First-principles data

Crystal	Case	Theory	Remark	Vibrational frequency of B in the fixed host (lower of two modes across the path) [cm⁻¹]	Vibrational frequency of B in the fixed host (higher of two modes across the path) [cm⁻¹]
B in-diffusion saddle point for the mixed Co–Si termination of CoSi(100)	1.3 B atoms per nm², between the lowest-energy site up to 2.15 Å below the surface and the lowest-energy site 2.15–4.3 Å below it	rev-vdW-DF2	the saddle leads to a state with a displaced host atom	577	669
TS for inward diffusion of B at Si-terminated CoSi2(111)	2.0 B atoms per nm², between the lowest-energy site up to 2.58 Å below the surface and the lowest-energy site 2.58–5.16 Å below it	rev-vdW-DF2	-	325	495
saddle point for B migration into the Rh(111) surface	1.8 boron atoms nm⁻², on the path linking the energetically preferred surface and subsurface (to 2.15 Å depth) positions	rev-vdW-DF2	-	502	712